DFT results

optB88-vdW//rev-vdW-DF2 predicts that CF$_{3}$C(O)CCOH on the (211) surface of iridium (remark: the same calculation in rev-vdW-DF2 missed its lab check on binding energies) has a ΔG$_{ads}$ (harmonic approximation, 200 °C, 10 Pa) of -2.64 eV, a ΔG$_{ads}$ (harmonic approximation, 300 °C, 10 Pa) of -2.32 eV and a ΔG$_{ads}$ (harmonic approximation, 400 °C, 10 Pa) of -1.99 eV. optB88-vdW//rev-vdW-DF2 predicts that CH$_{3}$C(CH$_{3}$)C(CH$_{3}$)CH$_{3}$ on the (10-11) surface of ruthenium (remark: the same calculation in rev-vdW-DF2 missed its lab check on binding energies) has a ΔG$_{ads}$ (harmonic approximation, 200 °C, 10 Pa) of -0.09 eV, a ΔG$_{ads}$ (harmonic approximation, 300 °C, 10 Pa) of 0.20 eV and a ΔG$_{ads}$ (harmonic approximation, 400 °C, 10 Pa) of 0.49 eV. optB88-vdW//rev-vdW-DF2 predicts that C$_{2}$H$_{4}$ adsorbed on the Co/Si termination of CoSi$_{2}$(110) (remark: the same calculation in rev-vdW-DF2 missed its lab check on binding energies) has a ΔG$_{ads}$ (harmonic approximation, 200 °C, 10 Pa) of -0.21 eV, a ΔG$_{ads}$ (harmonic approximation, 300 °C, 10 Pa) of 0.04 eV and a ΔG$_{ads}$ (harmonic approximation, 400 °C, 10 Pa) of 0.30 eV. r2SCAN+rVV10//rev-vdW-DF2 predicts that O$_{2}$ on the (211) surface of rhodium (remark: the same calculation in rev-vdW-DF2 missed its lab check on binding energies; some starts fell apart, so it may be short-lived; the slab's lower magnetic state isn't used) has a ΔG$_{ads}$ (harmonic approximation, 200 °C, 10 Pa) of -0.94 eV, a ΔG$_{ads}$ (harmonic approximation, 300 °C, 10 Pa) of -0.70 eV and a ΔG$_{ads}$ (harmonic approximation, 400 °C, 10 Pa) of -0.45 eV. rev-vdW-DF2 gives Al(N(CH$_{3}$)$_{2}$)2F(ads) on Al$_{3}$Ta(110) (Al termination) (remark: this method missed its lab check on binding energies) a ΔG$_{ads}$ (harmonic approximation, 200 °C, 10 Pa) of -1.52 eV, a ΔG$_{ads}$ (harmonic approximation, 300 °C, 10 Pa) of -1.20 eV and a ΔG$_{ads}$ (harmonic approximation, 400 °C, 10 Pa) of -0.88 eV. rev-vdW-DF2 gives CH$_{3}$C(CH$_{2}$)OH on the (0001) surface of cobalt (remark: this method missed its lab check on binding energies) a ΔG$_{ads}$ (harmonic approximation, 200 °C, 10 Pa) of 0.16 eV, a ΔG$_{ads}$ (harmonic approximation, 300 °C, 10 Pa) of 0.44 eV and a ΔG$_{ads}$ (harmonic approximation, 400 °C, 10 Pa) of 0.71 eV. rev-vdW-DF2 predicts that Al(C2H5)Cl2 adsorbed on Al/Sc-terminated Al3Sc(111) (remark: this method missed its lab check on binding energies) has a ΔG$_{ads}$ (harmonic approximation, 200 °C, 10 Pa) of -0.49 eV, a ΔG$_{ads}$ (harmonic approximation, 300 °C, 10 Pa) of -0.22 eV and a ΔG$_{ads}$ (harmonic approximation, 400 °C, 10 Pa) of 0.04 eV. optB88-vdW//rev-vdW-DF2 predicts that CO adsorbed on the (110) facet of Al$_{3}$Ti with Al as the terminating layer (remark: the same calculation in rev-vdW-DF2 missed its lab check on binding energies) has a ΔG$_{ads}$ (harmonic approximation, 200 °C, 10 Pa) of -0.09 eV, a ΔG$_{ads}$ (harmonic approximation, 300 °C, 10 Pa) of 0.14 eV and a ΔG$_{ads}$ (harmonic approximation, 400 °C, 10 Pa) of 0.37 eV. rev-vdW-DF2 predicts that Mo(N(CH3)2)4 adsorbed on Si-terminated tetragonal MoSi2(112) (remark: this method missed its lab check on binding energies; some starts fell apart, so it may be short-lived) has a ΔG$_{ads}$ (harmonic approximation, 200 °C, 10 Pa) of -0.10 eV, a ΔG$_{ads}$ (harmonic approximation, 300 °C, 10 Pa) of 0.21 eV and a ΔG$_{ads}$ (harmonic approximation, 400 °C, 10 Pa) of 0.52 eV. r2SCAN+rVV10//rev-vdW-DF2 predicts that HI adsorbed on the Ni/Si termination of NiSi(111) (remark: the same calculation in rev-vdW-DF2 missed its lab check on binding energies; some starts fell apart, so it may be short-lived) has a ΔG$_{ads}$ (harmonic approximation, 200 °C, 10 Pa) of 0.64 eV, a ΔG$_{ads}$ (harmonic approximation, 300 °C, 10 Pa) of 0.85 eV and a ΔG$_{ads}$ (harmonic approximation, 400 °C, 10 Pa) of 1.05 eV. r2SCAN+rVV10//rev-vdW-DF2 gives AlH3(N(CH3)3) adsorbed on Al-terminated θ-CuAl2(001) (remark: the same calculation in rev-vdW-DF2 missed its lab check on binding energies) a ΔG$_{ads}$ (harmonic approximation, 200 °C, 10 Pa) of -0.63 eV, a ΔG$_{ads}$ (harmonic approximation, 300 °C, 10 Pa) of -0.35 eV and a ΔG$_{ads}$ (harmonic approximation, 400 °C, 10 Pa) of -0.08 eV. r2SCAN+rVV10//rev-vdW-DF2 predicts that Mo(321) with adsorbed cyclo-C(CH$_{2}$CH$_{3}$)CH$_{2}$CH$_{2}$CHCHCH (remark: the same calculation in rev-vdW-DF2 missed its lab check on binding energies) has a ΔG$_{ads}$ (harmonic approximation, 200 °C, 10 Pa) of -2.03 eV, a ΔG$_{ads}$ (harmonic approximation, 300 °C, 10 Pa) of -1.73 eV and a ΔG$_{ads}$ (harmonic approximation, 400 °C, 10 Pa) of -1.43 eV. optB88-vdW//rev-vdW-DF2 gives NH3 adsorbed on Cu(111) (remark: the same calculation in rev-vdW-DF2 missed its lab check on binding energies) a ΔG$_{ads}$ (harmonic approximation, 200 °C, 10 Pa) of 0.41 eV, a ΔG$_{ads}$ (harmonic approximation, 300 °C, 10 Pa) of 0.61 eV and a ΔG$_{ads}$ (harmonic approximation, 400 °C, 10 Pa) of 0.82 eV. rev-vdW-DF2 predicts that CH$_{3}$CH(CH$_{3}$)NH$_{2}$ adsorbed on the Al/Ni termination of NiAl(110) (remark: this method missed its lab check on binding energies) has a ΔG$_{ads}$ (harmonic approximation, 200 °C, 10 Pa) of 0.15 eV, a ΔG$_{ads}$ (harmonic approximation, 300 °C, 10 Pa) of 0.40 eV and a ΔG$_{ads}$ (harmonic approximation, 400 °C, 10 Pa) of 0.65 eV. r2SCAN+rVV10//rev-vdW-DF2 predicts that HF adsorbed on the (10-12) facet of NbSi$_{2}$ with Si as the terminating layer (remark: the same calculation in rev-vdW-DF2 missed its lab check on binding energies) has a ΔG$_{ads}$ (harmonic approximation, 200 °C, 10 Pa) of 0.69 eV, a ΔG$_{ads}$ (harmonic approximation, 300 °C, 10 Pa) of 0.88 eV and a ΔG$_{ads}$ (harmonic approximation, 400 °C, 10 Pa) of 1.06 eV. rev-vdW-DF2 gives SiCl$_{4}$ adsorbed on the Si/Ti termination of Ti$_{5}$Si$_{3}$(0001) (remark: this method missed its lab check on binding energies; the program warned about an electronic state; some starts fell apart, so it may be short-lived) a ΔG$_{ads}$ (harmonic approximation, 200 °C, 10 Pa) of -1.13 eV, a ΔG$_{ads}$ (harmonic approximation, 300 °C, 10 Pa) of -0.89 eV and a ΔG$_{ads}$ (harmonic approximation, 400 °C, 10 Pa) of -0.65 eV. r2SCAN+rVV10//rev-vdW-DF2 gives SiI$_{4}$/C54-TiSi$_{2}$(111) (Si-terminated) (remark: the same calculation in rev-vdW-DF2 missed its lab check on binding energies) a ΔG$_{ads}$ (harmonic approximation, 200 °C, 10 Pa) of 0.59 eV, a ΔG$_{ads}$ (harmonic approximation, 300 °C, 10 Pa) of 0.85 eV and a ΔG$_{ads}$ (harmonic approximation, 400 °C, 10 Pa) of 1.11 eV. optB88-vdW//rev-vdW-DF2 gives CpH adsorbed on Si-terminated PtSi(011) (axes b < a < c) (remark: the same calculation in rev-vdW-DF2 missed its lab check on binding energies) a ΔG$_{ads}$ (harmonic approximation, 200 °C, 10 Pa) of -0.75 eV, a ΔG$_{ads}$ (harmonic approximation, 300 °C, 10 Pa) of -0.46 eV and a ΔG$_{ads}$ (harmonic approximation, 400 °C, 10 Pa) of -0.18 eV. r2SCAN+rVV10//rev-vdW-DF2 predicts that WO$_{2}$Br$_{2}$ on the (110) surface of tungsten (remark: the same calculation in rev-vdW-DF2 missed its lab check on binding energies; a bond is so stretched that an adsorbate may be little more than its pieces) has a ΔG$_{ads}$ (harmonic approximation, 200 °C, 10 Pa) of -3.90 eV, a ΔG$_{ads}$ (harmonic approximation, 300 °C, 10 Pa) of -3.61 eV and a ΔG$_{ads}$ (harmonic approximation, 400 °C, 10 Pa) of -3.32 eV. optB88-vdW//rev-vdW-DF2 predicts that NO adsorbed on the (10-12) facet of TaSi$_{2}$ with Si as the terminating layer (remark: the same calculation in rev-vdW-DF2 missed its lab check on binding energies; the surface itself rearranges) has a ΔG$_{ads}$ (harmonic approximation, 200 °C, 10 Pa) of -1.74 eV, a ΔG$_{ads}$ (harmonic approximation, 300 °C, 10 Pa) of -1.48 eV and a ΔG$_{ads}$ (harmonic approximation, 400 °C, 10 Pa) of -1.22 eV. rev-vdW-DF2 gives Cl adatom on Si-terminated IrSi(011) (b < a < c setting) (remark: this method missed its lab check on binding energies) a ΔG$_{ads}$ (harmonic approximation, 200 °C, 10 Pa) of -2.66 eV, a ΔG$_{ads}$ (harmonic approximation, 300 °C, 10 Pa) of -2.46 eV and a ΔG$_{ads}$ (harmonic approximation, 400 °C, 10 Pa) of -2.26 eV. rev-vdW-DF2 predicts that PtO2 adsorbed on Pt(111) (remark: this method missed its lab check on binding energies) has a ΔG$_{ads}$ (harmonic approximation, 200 °C, 10 Pa) of -1.69 eV, a ΔG$_{ads}$ (harmonic approximation, 300 °C, 10 Pa) of -1.42 eV and a ΔG$_{ads}$ (harmonic approximation, 400 °C, 10 Pa) of -1.16 eV. r2SCAN+rVV10//rev-vdW-DF2 predicts that N2 adsorbed on N-terminated ε-TaN(10-11) (remark: the same calculation in rev-vdW-DF2 missed its lab check on binding energies) has a ΔG$_{ads}$ (harmonic approximation, 200 °C, 10 Pa) of -0.82 eV, a ΔG$_{ads}$ (harmonic approximation, 300 °C, 10 Pa) of -0.57 eV and a ΔG$_{ads}$ (harmonic approximation, 400 °C, 10 Pa) of -0.32 eV. r2SCAN+rVV10//rev-vdW-DF2 gives cyclo[C(CH2CH3)(SiI3)CHCHCHCH] adsorbed on Si-terminated NiSi2(111) (remark: the same calculation in rev-vdW-DF2 missed its lab check on binding energies) a ΔG$_{ads}$ (harmonic approximation, 200 °C, 10 Pa) of 0.38 eV, a ΔG$_{ads}$ (harmonic approximation, 300 °C, 10 Pa) of 0.71 eV and a ΔG$_{ads}$ (harmonic approximation, 400 °C, 10 Pa) of 1.03 eV.